We ran r²SCAN on HSE06 geometries on interstitial Ru in wurtzite GaN (P63mc) (charge +1, spin 1/2, about Cs symmetry, nucleus: Ru with 6 N at 2.21 to 2.50 Å and 6 Ga at 2.28 to 2.69 Å, part of the defect and with the most spin) (remark: not checked against measurements; this charge is never the stable one) and found that its e²Qq/h for ¹⁰¹Ru is -93.4 MHz.
When interstitial Ru in 4H-SiC (P63mc) (4H polytype, charge +1, spin 1/2, about Cs symmetry, nucleus: Ru with 6 Si at 2.14 to 2.63 Å and 6 C at 2.19 to 2.35 Å, part of the defect and with the most spin) is calculated with DD-PBE0 on HSE06 geometries (remark: not checked against measurements), the e²Qq/h for ¹⁰¹Ru is -95.5 MHz.